DFT results

Crystal	Space group	Case	Method	Result
orthorhombic RhAlW2	Pmm2, No. 25	-	HSE06	N(E) within ~0.2 eV of E_F 0.368 states/eV per atom; ⟨v_F⟩ 4.937 10⁵ m/s
Ga4AlN2Sb3	R3m	-	r²SCAN+SOC	N(E) within ~0.2 eV of E_F 0.196 states/eV per atom
hexagonal Ga2Cu2ZrLu	P-6m2, No. 187	-	HSE06	N(E) within ~0.2 eV of E_F 0.579 states/eV per atom
BaLaCd2Sn2	P-3m1	-	PBEsol+SOC	N(E) within ~0.2 eV of E_F 0.505 states/eV per atom
rhombohedral Pt3Mg3Ge	R-3m, No. 166	-	AM05	N(E) within ~0.2 eV of E_F 0.397 states/eV per atom
tetragonal Pt8Ta	I4/mmm, No. 139	-1.6% axial strain in the [100] direction	vdW-DF2	N(E) within ~0.2 eV of E_F 1.021 states/eV per atom; E(ε) − E(0) 2.271 meV per atom; uniaxial stress σ (positive in tension) -2.593 GPa
tetragonal ScCdSe2	P4/mmm, No. 123	-	HSE06	N(E) within ~0.2 eV of E_F 0.379 states/eV per atom; ⟨v_F⟩ 6.897 10⁵ m/s
Sc5N4	R-3m	-	rVV10	N(E) within ~0.2 eV of E_F 0.324 states/eV per atom
orthorhombic PtRhIrTi	Pmmm, No. 47	-	LDA	N(E) within ~0.2 eV of E_F 0.503 states/eV per atom; ⟨v_F⟩ 5.261 10⁵ m/s
cubic NiPtV6	Pm-3, No. 200	-	WC	N(E) within ~0.2 eV of E_F 1.406 states/eV per atom
hexagonal AlPd2Sr	P6_3/mmc, No. 194	-	PBEsol	N(E) within ~0.2 eV of E_F 0.434 states/eV per atom; arithmetic mean of the Voigt and Reuss shear moduli 29.36 GPa; E_VRH 75.80 GPa; c11 128.4 GPa; c12 54.76 GPa; c13 34.08 GPa
hexagonal Rh (rhodium)	P6_3/mmc, No. 194	-	r²SCAN-L	N(E) within ~0.2 eV of E_F 1.551 states/eV per atom; ΔE vs. FCC 19.45 meV per atom